Simulation summary

compound	space group	case	functional	remark	result
Ba3Ti2O7	I4/mmm	-	r2SCAN meta-GGA	-	mean atomic volume 14.3 Å3/atom
CsSnS$_3$	No. 2	-	r²SCAN+rVV10	-	ΔH$_f$ -0.88 eV per atom
orthorhombic CaHfO$_3$	-	(100) surface	r2SCAN meta-GGA	-	surface energy 1.50 J/m²
ScNi$_4$Au	No. 216	(100) surface	r2SCAN meta-GGA	-	surface energy 2.11 J/m²
BaPt$_2$S$_3$	No. 92	-	HSE06 hybrid DFT	-	theoretical smallest direct band-gap energy E$_g$,dir 2.28 eV; theoretical E$_g$^SOC 2.06 eV
Ti$_3$Sb	No. 140	-	r2SCAN meta-GGA	-	ΔH$_f$ -0.37 eV per atom
CaMg$_3$O$_4$	No. 65	-	r2SCAN meta-GGA	-	density 3.51 g/cc; energy relative to the most stable decomposition products 97 meV per atom; atomisation energy per atom 5.26 eV per atom
V$_2$GaN	No. 194	(10-11) surface	r2SCAN meta-GGA	-	surface energy 1.79 J/m²
double perovskite Sr2CuTeO6	-	-	HSE06 hybrid DFT	-	total magnetic moment per atom 0.00 μ_B/atom
ZnIn$_2$SnN$_4$	No. 121	-	AFQMC on cohesion (with the RPA's size correction)	-	atomisation energy per atom calculated with AFQMC 3.765 eV per atom; fraction of the cohesive energy due to electron correlation 58 %
CoAsS	No. 31	-	the RPA on formation and cohesion (on r²SCAN's orbitals)	-	RPA cohesive energy 3.76 eV per atom
CaTh$_4$Pd$_{15}$	No. 123	-	derived from the RPA on the volume (on r²SCAN's orbitals)	-	RPA partial density of Th 4.27 g/cc
Sc2SnN	P63/mmc	-	r²SCAN+rVV10	with spin-orbit coupling	energy relative to the most stable decomposition products 31 meV per atom
Mg$_2$Pt$_4$Si$_3$	No. 64	(131) surface	r2SCAN meta-GGA	-	surface energy 1.21 J/m²
ThP	Fm-3m	-	r2SCAN meta-GGA	-	shear modulus μ 58 GPa; Young's modulus 150 GPa
La$_2$Mo$_4$O$_{15}$	No. 2	nonmagnetic calculation	r2SCAN meta-GGA	-	density 4.50 g/cc; atomisation energy per atom 6.08 eV per atom